Simulation summary

At the LAK on r2SCAN geometries level, a Ga atom (bonded to 5 O; 3.84 Å from the defect) at interstitial H (charge -1; as a hydroxyl; nearest metals Zn at 2.4 Å, Zn at 2.4 Å, Ga at 2.5 Å, In at 2.9 Å and Ga at 2.9 Å) in low-density amorphous InGaZnO<sub>4</sub> (5.53 g/cm³) (remark: such values missed their lab check; a learned potential made the glass; metals trap two of the electrons, and in HSE06 such forms are almost never as stable as charge +1; includes a lasting rearrangement of the glass) shows a quadrupole coupling C_Q of ⁷¹Ga of 12.8 MHz.

According to DFT-r2SCAN, a Ga atom (bonded to 5 O; 2.69 Å from the defect) at interstitial H (charge -1; as H on metal; nearest metals In at 1.9 Å, In at 1.9 Å, Ga at 2.7 Å, Ga at 2.8 Å and Ga at 3.3 Å) in amorphous indium-gallium oxide (1:2 In:Ga) (remark: such values missed their lab check; a learned potential made the glass; usually not the lowest form at this charge; the sign means little, as η is near 1) has a quadrupole coupling C_Q of ⁷¹Ga of -16.3 MHz and a field-gradient asymmetry η of 0.91.

According to HSE06 on r2SCAN geometries, a Ga atom (bonded to 4 O; 3.02 Å from the defect) at interstitial H (charge +1; as a hydroxyl; nearest metals Zn at 2.6 Å, In at 2.6 Å, In at 2.6 Å, Zn at 3.0 Å and Ga at 3.0 Å) in amorphous In-Ga-Zn oxide (In:Ga:Zn = 2:1:1) (remark: such values missed their lab check; a learned potential made the glass) has a quadrupole coupling C_Q of ⁷¹Ga of -20.4 MHz.

At the LAK on r2SCAN geometries level, a Ga atom (bonded to 4 O; 2.43 Å from the defect) at interstitial H (charge -1; as H on metal; nearest metals Zn at 1.6 Å, In at 2.1 Å, Ga at 2.4 Å, Ga at 3.1 Å and Ga at 3.2 Å) in amorphous In-Ga-Zn-O (In:Ga:Zn = 1:3:2) (remark: such values missed their lab check; a learned potential made the glass; usually not the lowest form at this charge; includes a lasting rearrangement of the glass) shows a quadrupole coupling C_Q of ⁷¹Ga of -11.4 MHz.

At the DFT-r2SCAN level, a Ga atom (with a share of the trapped electrons; neighbours O at 1.96, 1.98, 2.01 and 2.16 Å; nearest metal Ga at 2.49 Å; 2.76 Å from the defect) at interstitial H (charge -1; as a hydroxyl; nearest metals Ga at 2.6 Å, Ga at 2.6 Å, Ga at 2.8 Å, Ga at 2.8 Å and Ga at 2.9 Å) in am-Ga<sub>2</sub>O<sub>3</sub> (remark: such values missed their lab check; a learned potential made the glass; metals trap two of the electrons, and in HSE06 such forms are almost never as stable as charge +1) shows a quadrupole coupling C_Q of ⁷¹Ga of -12.0 MHz and a field-gradient asymmetry η of 0.40.